PBEsol on HSE06 geometries predicts that an O vacancy (charge +2; 2.9 Å into the amorphous Al2O3 from the interface at the Si face (0001) of 4H-SiC; nearest its centre are Al at 2.2 Å, O at 2.3 Å and Al at 2.4 Å) in a stack of Al2O3 on 4H-SiC(0001) (remark: atoms' shifts narrowly missed their lab check; one small model of the interface; includes a wider rearrangement of the stack; atoms move off their sites) has a mean initial-state Al 2p core-electron binding energy shift (ΔCEBE) induced by the defect on 2 atoms lying 3.0 Å from its centre, the lower in value of 2 classes at that radius of 0.17 eV, a defect-induced Al 2p core-level binding energy shift (initial-state approximation, single atom at 3.0 Å from the defect centre, higher-valued of 2 groups there) of 0.66 eV, an initial-state O 1s BE shift due to the defect for the atom with the lower of 2 distinct values 3.0 Å from its center of 0.50 eV, a defect-induced O 1s core-level binding energy shift (initial-state approximation, single atom at 3.0 Å from the defect centre, higher-valued of 2 groups there) of 0.62 eV, an initial-state O 1s BE shift due to the defect for the atom with the lower of 2 distinct values 3.1 Å from its center of 0.41 eV and a defect-induced O 1s core-level binding energy shift (initial-state approximation, single atom at 3.1 Å from the defect centre, higher-valued of 2 groups there) of 1.63 eV.